DFT results

We ran HSE06 hybrid DFT on an interstitial Ni atom in cubic boron nitride and found that its closest nickel–boron distance, charge state +2 is 1.79 Å, its closest nickel–nitrogen distance, charge state +1 is 1.61 Å, its closest nickel–nitrogen distance, charge state 0 is 1.70 Å and its closest nickel–nitrogen distance, charge state -2 is 1.69 Å.